Calculated properties

Pd5Fe3 in P4/mmm, tetragonal | MEAM (force field) | shear modulus (Hill average) 40.02 GPa | Young's modulus (Hill average) 111.0 GPa | elastic constant C11 282.7 GPa | elastic constant C12 103.3 GPa | elastic constant C13 136.1 GPa | elastic constant C33 185.6 GPa